[PET-OMAD-S+D3(BJ) (machine-learned potential)] InGaAl₂N₄ (P4̄2m): E_f = -0.91 eV/atom
[DFT (PBE)] Sc2Ni2SnS (R3m) (remark: doubtful: it includes the strain energy of another functional's geometry): E_f = -0.72 eV/atom
[DFT (PBEsol)] Sr2ZrOsO6 (P4/mmm): E_f = -2.56 eV/atom
[PBE+D3(BJ)] CoP4 (Immm): E_f = -0.01 eV/atom
[WC] hafnium zirconate (I4₁/a) (remark: doubtful: it includes the strain energy of another functional's geometry): E_f = -3.64 eV/atom
[DFT (LDA)] ZrTa₇Si₈ (Pmmm) (remark: doubtful: it includes the strain energy of another functional's geometry): E_f = -0.32 eV/atom
[DFT (r2SCAN)] V₄P₂O (P6̄m2): E_f = -0.90 eV/atom
[SevenNet-0 (machine-learned potential)] aluminium diboride (P6/mmm): E_f = -0.07 eV/atom; vs experimental value: formation enthalpy -67 kJ/mol (hexagonal)
[MACE-MPA-0 (machine-learned potential)] GdMn₂Sb₂ (P3̄m1): E_f = -0.25 eV/atom
[DFT (LDA)] Sn4S2SeTe (Pmm2) (remark: doubtful: it includes the strain energy of another functional's geometry): E_f = -0.37 eV/atom
[revPBE+D3(BJ)] TlPbBr₃ (Pm3̄m): E_f = -1.08 eV/atom
[DFT (LDA)] cubic BZO, starting from the Pm-3m structure (remark: doubtful: it includes the strain energy of another functional's geometry): E_f = -3.82 eV/atom; vs experimental value: formation enthalpy -1779.4 kJ/mol
[PET-OMat-S (machine-learned potential)] NiAg₂ (Immm): E_f = 0.21 eV/atom
[SevenNet-l3i5 (machine-learned potential)] CoHgAsBr (P3m1): E_f = -0.04 eV/atom
[r2SCAN+D3(BJ)] ZnSn₅O₆ (P4mm): E_f = -1.38 eV/atom
[DFT (PBEsol)] Ga₂AlAs₃ (I4̄m2): E_f = -0.35 eV/atom
[DFT (PBE)] Sn₃SiO₈ (Cmmm): E_f = -1.81 eV/atom
[DFT (PBE)] RhCo4Al7 (Pmmm): E_f = -0.35 eV/atom
[DFT (r2SCAN)] YSc₂GaN₄ (C2/m) (remark: doubtful: it includes the strain energy of another functional's geometry): E_f = -1.55 eV/atom
[DFT (PBEsol)] Li₂NbOsS₆ (R3̄): E_f = -0.65 eV/atom
[PBE+D3(BJ)] PtSeTe (P3m1), ordered P3m1 structure with 75% unlike-atom pairs: E_f = -0.37 eV/atom
[DFT (PBEsol)] Ga₃P₂Sb (P2/m): E_f = 0.03 eV/atom
[DFT (LDA)] Pb₂MgIrO₆ (Fm3̄m): E_f = -1.67 eV/atom
[DFT (PBE)] Zr₂GeSiO₈ (I4̄): E_f = -2.79 eV/atom
[DFT (LDA)] Mo₃InTe₃ (P6₃/m): E_f = -0.22 eV/atom
[DFT (PBE)] TaNbFe₄Ga₂ (R3̄m): E_f = -0.30 eV/atom
[SevenNet-l3i5 (machine-learned potential)] YSc₄Al₂N₇ (I4mm): E_f = -1.55 eV/atom
[DFT (PBE)] cubic tungstic oxide: E_f = -2.13 eV/atom; vs experimental value: formation enthalpy -843 kJ/mol (ReO3 type)
[DFT (LDA)] Pd2Ni2GeSi (P-6m2) (remark: doubtful: it includes the strain energy of another functional's geometry): E_f = -0.44 eV/atom
[SCAN] BaSrZr₂Te₆ (P6̄m2) (remark: doubtful: it includes the strain energy of another functional's geometry): E_f = -1.22 eV/atom
[DFT (PBE)] ScInO3 (R-3c): E_f = -2.40 eV/atom
[PET-MAD-S 1.6 (machine-learned potential)] In5GaN6 (Cm): E_f = -0.19 eV/atom